PdIn2, (010)-oriented film, film thickness ca. 7 Å, Miller indices {100} in the underlying tetragonal lattice, Sn substitution at the outermost In positions; DFT (PBEsol) (remark: doubtful); N(E) within ~0.2 eV of EF 0.470 states/eV per atom
rock salt EuO (001) surface, slab thickness = 9.9 Å; r2SCAN meta-GGA (remark: doubtful); N(E) within ~0.2 eV of EF 0.549 states/eV per atom; spin polarization near EF 94.90 %
ZrCuSiAs (100) surface (P4/nmm, tetragonal), slab thickness = 3.6 Å; DFT (PBEsol); N(E) within ~0.2 eV of EF 0.663 states/eV per atom
hcp Ag (P6_3/mmc, hexagonal); WC; N(E) within ~0.2 eV of EF 0.295 states/eV per atom
VMoAs2 (10-10) surface (P-3m1, trigonal), slab thickness = 8.6 Å; DFT (PBE); N(E) within ~0.2 eV of EF 0.955 states/eV per atom
Ti2NP (11-20) surface (R-3m, rhombohedral), slab thickness = 7.9 Å; DFT-LDA; N(E) within ~0.2 eV of EF 0.556 states/eV per atom
Cu3Au-type HfRh3 (111) surface, slab thickness = 9.1 Å; PW91; N(E) within ~0.2 eV of EF 1.038 states/eV per atom
EuSrO2 (110) surface (P4/mmm, tetragonal), slab thickness = 5.1 Å; DFT (PBE) (remark: doubtful); N(E) within ~0.2 eV of EF 0.861 states/eV per atom; spin polarization near EF 84.28 %
hexagonal FeSe (10-10) surface (P6_3/mmc, hexagonal), slab thickness = 9.9 Å; DFT (PBE); N(E) within ~0.2 eV of EF 1.101 states/eV per atom; spin polarization near EF -31.82 %; highest spin moment of any atom 2.644 μB
2H-LaBr2; r²SCAN+D3(BJ); N(E) within ~0.2 eV of EF 1.445 states/eV per atom
IrPd (11-20) surface (R-3m, rhombohedral), slab thickness = 9.5 Å; r2SCAN meta-GGA; N(E) within ~0.2 eV of EF 1.495 states/eV per atom
CrRuCuIn (P4mm, tetragonal); DFT (PBEsol) (remark: not the ground state); N(E) within ~0.2 eV of EF 1.110 states/eV per atom; average vF 2.173 10⁵ m/s; spin polarization near EF 48.73 %; highest spin moment of any atom 2.950 μB
rock salt SnAs (110) surface, slab thickness = 10.1 Å; DFT (PBEsol) (remark: doubtful); N(E) within ~0.2 eV of EF 0.677 states/eV per atom
rock salt InP (110) surface, slab thickness = 3.9 Å; DFT (PBEsol); N(E) within ~0.2 eV of EF 0.287 states/eV per atom
alpha-Co (0001) surface (P6_3/mmc, hexagonal), slab thickness = 7.9 Å; DFT (PBEsol); N(E) within ~0.2 eV of EF 0.814 states/eV per atom; spin polarization near EF -62.46 %; highest spin moment of any atom 1.698 μB
In, (0001)-oriented film, ≈8 Å thick, In → Ge substitution at the outermost In sites; DFT (PBEsol); N(E) within ~0.2 eV of EF 0.749 states/eV per atom
PdAuSn8 (C222), (010) surface, 17.3 Å film; r2SCAN meta-GGA (remark: doubtful); N(E) within ~0.2 eV of EF 0.418 states/eV per atom
ordered Si1.5Ge0.5C (Imm2, orthorhombic); DFT (PBE); N(E) within ~0.2 eV of EF 0.134 states/eV per atom
NaTl-type LiZn (Fd-3m, cubic); WC; N(E) within ~0.2 eV of EF 0.317 states/eV per atom; average vF 9.894 10⁵ m/s
W5Mo (Cmmm, orthorhombic); r²SCAN+SOC; N(E) within ~0.2 eV of EF 0.392 states/eV per atom
FeCoNiAl (P4mm, tetragonal); DFT (PBEsol); N(E) within ~0.2 eV of EF 0.881 states/eV per atom; average vF 2.404 10⁵ m/s; spin polarization near EF -58.06 %; highest spin moment of any atom 2.760 μB
HfTiSe2Te2 (Pm), sheet, 1 layer; DFT-LDA; N(E) within ~0.2 eV of EF 0.345 states/eV per atom
bcc K; DFT (PBE); N(E) within ~0.2 eV of EF 0.738 states/eV per atom; average vF 8.365 10⁵ m/s
dhcp Pd (0001) surface, slab thickness = 15.8 Å; DFT (PBEsol); N(E) within ~0.2 eV of EF 2.234 states/eV per atom
RuNiAl2, (110)-oriented film, ≈10 Å thick, Al → Si substitution at the outermost Al sites; r2SCAN meta-GGA; N(E) within ~0.2 eV of EF 0.252 states/eV per atom
ordered NiSe0.5S0.5 (11-20) surface (P-6m2, hexagonal), slab thickness = 7.1 Å; BLYP; N(E) within ~0.2 eV of EF 1.027 states/eV per atom
ordered Hf0.5Zr0.5As2 (100) surface (Pmn2_1, orthorhombic), slab thickness = 5.5 Å; DFT (PBEsol); N(E) within ~0.2 eV of EF 0.438 states/eV per atom
WGeSi (110) surface (I4mm, tetragonal), slab thickness = 4.6 Å; rev-vdW-DF2; N(E) within ~0.2 eV of EF 0.921 states/eV per atom
RuCuAl4 (100) surface (I422, tetragonal), slab thickness = 12.0 Å; DFT-LDA; N(E) within ~0.2 eV of EF 0.512 states/eV per atom
Cu3Au-type Au3Li (111) surface, slab thickness = 4.6 Å; r²SCAN+D3(BJ) (remark: doubtful); N(E) within ~0.2 eV of EF 0.249 states/eV per atom
VMoN2 (10-10) surface (P-3m1, trigonal), slab thickness = 4.9 Å; DFT-LDA; N(E) within ~0.2 eV of EF 0.544 states/eV per atom
monoclinic WP2 (100) surface, slab thickness = 7.4 Å; DFT (PBE); N(E) within ~0.2 eV of EF 0.535 states/eV per atom